Formula	Space group	System	Method	Result
Al2AsSb	C222	neutral Vac_Sb (site 1 of 2), 24-atom cell	DFT-PBEsol	average nearest-neighbor outward relaxation at the defect site -0.252 angstrom; maximum host-atom displacement 0.899 angstrom
PtNi2(10-11) slab	P-3m1	10.7 Å film	DFT-PBEsol	E_vac − E_F 5.15 eV
Mo2V2SeTe7	P3m1	-	DFT-HSE06	largest atomic spin magnetic moment 1.376 μ_B
BiSbSeTe2	-	neutral Te_Se in a sheet, 35-atom cell	SCAN	electron affinity χ 4.52 eV